Simulation summary

AlCpI2 adsorbed on Al/Ni-terminated NiAl(110) was studied in rev-vdW-DF2 (remark: some starts fell apart, so it may be short-lived), where its nearest-neighbour Al_ads–Ni_surf distance equals 2.30 Å, its shortest Al_ads–Al_surf distance equals 3.14 Å, its nearest-neighbour I_ads–Ni_surf distance equals 2.80 Å, its nearest-neighbour I_ads–Al_surf distance equals 2.96 Å, its longest C-C bond length in the adsorbate equals 1.46 Å and its r(Al–C) within the adsorbate equals 2.06 Å.